First-principles data

1. clean Si(001)-(2×1) surface, reaction BH3(g) → BH2* + H* (dissociative adsorption; BH2 goes to the As atom and H to the Si atom) at the two atoms of one dimer (bare Si and bare As), 2.36 nm² slab cell: RPBE//r2SCAN+rVV10 (remark: not checked against measurements; other bonds change too) reaction energy (from the separated reactants to the product) -1.20 eV
2. InMe3 adsorbed on fluorinated bixbyite In2O3(111), with 3.4 bridging F per nm², molecular adsorption, coverage 0.56 nm⁻²: RPBE-D3//r2SCAN+rVV10 (remark: not checked against measurements; partly dissociated, with a bond stretched by over 18%; at best metastable, as a reacted form is lower in r2SCAN+rVV10; a bond of the surface opens) adsorption energy (negative if bound) -0.91 eV